DFT results

compound & system & theory & remark & unrelaxed trap level (-1 → -2, initial-state geometry) above the valence band top of amorphous Al$_{2}$O$_{3}$ [eV] & Franck-Condon relaxation energy in charge state -2 after the vertical transition from -1 [eV] & unrelaxed trap level (-2 → -1, initial-state geometry) above the valence band top of amorphous Al$_{2}$O$_{3}$ [eV] & Franck-Condon relaxation energy in charge state -1 after the vertical transition from -2 [eV] & ΔQ (-1/-2) [amu^½ Å] \\
\hline
interstitial O near the interface of amorphous Al2O3 on amorphous SiO2 & 0.7 Å into the amorphous SiO2 from interface 2, bonded to 1 Al + 1 Si at charge +1, bonded to 1 Al + 1 Si at charge -2 & HSE06 & one site in one model; the defect moves or rebonds away from this site; its depth differs with its charge; this method missed its lab check; includes rebonding & 4.24 & 2.12 & 0.54 & 1.59 & 4.0 \\